DFT results

At the r²SCAN ΔSCF on r²SCAN+rVV10 geometries level, a surface Ta atom (bonded to 10 Ta, and to N of the adsorbate; 0.1 Å above the adsorbate-free surface's top heavy atom) beside intact adsorbed pyridine on clean (110) surface of tantalum (θ = 0.81 nm⁻²) (remark: its lab check passed, but had no case like this) shows a core-level Ta 4f7/2 binding energy (from the Fermi level, calibrated to one measured line) of 22.33 eV, a core-level Ta 4f7/2 binding-energy shift (relative to the substrate's own line) of 0.76 eV, an initial-state part of the Ta 4f7/2 shift (relative to the substrate's own line) of 0.77 eV and a final-state (screening) part of the Ta 4f7/2 shift (relative to the substrate's own line) of -0.01 eV.